Q: What does PBEsol give for sulfur diffusion along the Σ5 (310)[001] symmetric tilt grain boundary in fcc iridium (remark: the same calculation in r2SCAN missed its lab check)?
A: The E_m^[001] (S interstitial/interstitialcy) is 1.49 eV and the E_m^[1-30] (S interstitial/interstitialcy) is 1.43 eV.

Task: estimate the HSE06-D3(BJ)//r2SCAN+rVV10 result for the reaction O-InMe2* + N2O → O-InMe(OMe)* + N2 (oxidant's insertion; following O-H* + InMe3 → O-InMe2* + CH4; the grafted In is bonded to one O and one OH of the surface) on hydroxylated In2O3(111) (bixbyite) with 3.4 μ-OH per nm² (cell area 1.78 nm²).
Answer: calculated thin-slab band gap including surface states before the reaction 2.62 eV, E_HOMO − E_vac of the slab before the reaction step -6.62 eV, vacuum-referenced LUMO level of the slab prior to the reaction -3.99 eV, calculated transition-state bandgap of the thin slab with surface states included 2.48 eV, calculated final-state band gap E_g of the thin slab (with surface states, without any gas-phase product) 2.67 eV and energy of the slab's highest occupied state with respect to vacuum after reaction and desorption of any gaseous byproduct -6.64 eV

Q: What does r2SCAN+rVV10 with HSE06 band edges give for bismuth at the indium position in cubic In3AlAs4 [P-43m, #215] (ordered phase of the alloy) (remark: spin-orbit coupling matters here, and is left out; a charge may not be stable)?
A: The ε(2+/+) − E_v is 0.20 eV and the E_c − ε(2+/+) is 0.84 eV.

Q: What does r2SCAN give for the gold interstitial in zinc blende GaP [F-43m, #216] (at the energy minimum of the migration path) (remark: a rival form or path lies close; not checked against measurements)?
A: The ΔV_rel (q = +1, E_F = E_V) is 24.3 Å3 and the relaxation volume at charge +1, Fermi level at the bottom of the conduction band is 21.2 Å3.

Q: What does HSE06 give for defect complex of an aluminum vacancy and an added hydrogen atom near the a-Al2O3/a-InGaZnO4 heterointerface (depth in a-Al2O3 = 1.8 Å, relative to interface 1) (remark: one site in one model)?
A: The spin-only total magnetic moment of the supercell, charge state -1 is 1 μB, the H–O bond length, the shortest bond of the H atom, in charge state -1 is 0.986 Å, the intrinsic atomic orbital (IAO) partial charge of H in charge state -1 is 0.41 e and the largest atomic Hirshfeld spin population, on O, charge state -1 is 0.58 μB.

Q: What does PBEsol give for the band of the Hf-O stretch of OH bonded to Hf (mixed with the bend of OH bonded to Hf; the lower in wavenumber of 2 such; one mode per cell) at the reacting site before the step O-Hf(C5H5)(OH)2* + H2O → O-Hf(OH)3* + CpH (earlier: HfCp(NMe2)3 binds at O-H and loses NMe2 as HNMe2, then H2O replaces the grafted group's NMe2 with OH, releasing HNMe2 (twice)) on α-cristobalite SiO2(101) with 4.9 single silanols per nm² (1.6 nm² cell)?
A: The average length of the stretching bonds is 1.984 Å.

Task: estimate the PBEsol ΔSCF on r2SCAN+rVV10 geometries result for an F atom (in F4Ta; bonded to Ta, and to Hf of the surface; F-Ta 2.00 Å, F-surface Hf 2.20 Å) of reacted TaF5 (split into F4Ta (on Hf and O) and F (on Hf)) on bare monoclinic HfO2(-111) (coverage 0.76 per nm²) (remark: not checked against measurements; other products may be lower).
Answer: F 1s core-electron binding-energy shift relative to molecular TaF5 in the gas phase, F bound to Ta, mean over 5 atoms -2.38 eV

Task: estimate the r2SCAN+rVV10 result for the band of the C-H stretch of CH3 bonded to N (the lower in wavenumber of 2 such; one mode per cell) at the reacting site after the step SiMe3(NMe2) → SiMe3* + NMe2* on bare InP(110) (1.5 nm² cell) (remark: not checked against measurements; the product may have lower forms).
Answer: IR intensity per cell from the dynamic dipole normal to the surface 17 km/mol